DFT results

r2SCAN on HSE06 geometries run on wurtzite AlN (space group P6₃mc), O_{N}-Hf_{Al}, charge +1, spin 1/2, about C1 symmetry, nucleus: N with 3 Al at 1.87 to 1.90 Å and 1 Hf at 2.10 Å, 2.1 Å from the atom with the most spin finished: ¹⁴N NQCC = -0.78 MHz, net spin within the atom's Voronoi cell = 0.044 electrons
r2SCAN on HSE06 geometries run on wurtzite GaN, Li_{Ga}-In_{Ga}, charge -1, spin 1/2, about Cs symmetry, nucleus: N with 4 Ga at 1.95 to 1.96 Å, 2.98 Å from the atom with the most spin, mean of 2 alike finished: ¹⁴N NQCC = 0.23 MHz, net spin within the atom's Voronoi cell = 0.049 electrons
r2SCAN on HSE06 geometries run on cubic BN, Co_{B} defect, charge +1, spin 1/2, about Cs symmetry, nucleus: N with 3 B at 1.52 to 1.56 Å and 1 Co at 1.74 Å, 1.74 Å from the atom with the most spin finished: ¹⁴N NQCC = -0.76 MHz, net spin within the atom's Voronoi cell = 0.124 electrons